Calculated properties

Task: estimate the transition-state theory on rev-vdW-DF2//r2SCAN+rVV10 result for RuO4 adsorbed on a full inhibitor layer of methanesulfonic acid (bound by MeSO3H → CH3SO3* + ½ H2; 5.4 per nm²), less one molecule per cell, on Cu (111), bare (1.48 nm² cell) (remark: not checked against measurements; the inhibitors move aside, over an unknown barrier; the reference layer relaxed to a lower form; with estimated vibrations).
Answer: Arrhenius desorption activation energy of the intact molecule at 250 °C 1.22 eV, common logarithm of k_des in s⁻¹ for the molecularly adsorbed species leaving intact at 150 °C 2.5, common logarithm of k_des in s⁻¹ for the molecularly adsorbed species leaving intact at 250 °C 5.3 and common logarithm of k_des in s⁻¹ for the molecularly adsorbed species leaving intact at 350 °C 7.2

Q: What does scalar-relativistic r2SCAN give for the oxygen–lanthanum neutral-atom pair in isolation (lowest electronic state found, spin-unrestricted) (remark: the basis may hold a barely bound electron too tightly)?
A: The expectation value of S² at a separation of 0.35 Å is 0.76.

Q: What does r2SCAN+rVV10 give for antipolar o-ZrO₂ (Pbca) with 12.5% Er cation substitution compensated by 3.12% vacancies on the O sublattice (stress-free, one quasi-random Zr28Er4O62 cell)?
A: The average QTAIM atomic charge of Er is 2.21 e, the average QTAIM atomic charge of Zr is 2.68 e and the average QTAIM atomic charge of O is -1.35 e.

Q: What does RPBE//rev-vdW-DF2 give for the surface step H₂O* + I* → HI* + OH* on the (0001) face of cobalt?
A: The E_a relative to separately adsorbed reactants is 1.80 eV.

Q: What does PW6B95-D3(BJ)//ωB97X-D3(BJ) give for the gas-phase oxidative addition Ir(acac) + CH3OH → IrH(CH3O)(acac) (acac: acetylacetonate) (remark: the same calculation in ωB97M-V missed its lab check on activation energies)?
A: The ΔH‡ (298 K, singlet path, vs. separated reactants) is -64.1 kJ/mol.

Q: What does transition-state theory on HSE06-D3(BJ)//r2SCAN+rVV10 give for the reaction SiH3CH3(g) → SiH3* + CH3* (dissociative adsorption; SiH3 goes to the Si rest atom and CH3 to the Si adatom) at an adatom and the nearest rest atom (bare Si and bare Si) on clean Si(111)-2×2 with adatoms (1.54 nm² cell) (remark: r2SCAN+rVV10 missed its lab check on barriers)?
A: The lg(r/s⁻¹) per vacant site for reaction from the gas phase at 400 °C and 1 Torr is -3.8, the lg(r/s⁻¹) per vacant site for reaction from the gas phase at 600 °C and 1 Torr is -2.5, the lg(r/s⁻¹) per vacant site for reaction from the gas phase at 800 °C and 1 Torr is -1.7, the lg(r/s⁻¹) per vacant site for reaction from the gas phase at 1000 °C and 1 Torr is -1.1, the lg(k/s⁻¹) for passage over the barrier from the adsorbed state at 400 °C is 2.2 and the lg(k/s⁻¹) for passage over the barrier from the adsorbed state at 600 °C is 4.1.

Task: estimate the HSE06 on r2SCAN geometries result for an O atom (bonded to 2 In and 2 Zn; 3.40 Å from the defect) at an O vacancy (charge 0; the missing O was bonded to 1 In and 3 Zn; nearest metals Zn at 1.4 Å, Zn at 1.8 Å, In at 2.0 Å, Zn at 2.5 Å and Zn at 3.1 Å) in amorphous indium zinc oxide with an atomic In:Zn ratio of 1:3 (remark: such values missed their lab check; a learned potential made the glass; the structure isn't a minimum in HSE06).
Answer: ¹⁷O quadrupolar coupling constant C_Q -1.93 MHz

Q: What does r2SCAN give for a Zn atom (bonded to 4 O; 2.85 Å from the defect) at interstitial H (charge -1; as H on metal; nearest metals In at 1.8 Å, Ga at 1.8 Å, Zn at 2.8 Å, Ga at 3.0 Å and In at 3.1 Å) in amorphous oxide with a metal composition of In:Ga:Zn = 2:3:1 (remark: such values missed their lab check; a learned potential made the glass; usually not the lowest form at this charge)?
A: The ⁶⁷Zn C_Q is -27.1 MHz and the asymmetry parameter η of the electric field gradient tensor is 0.62.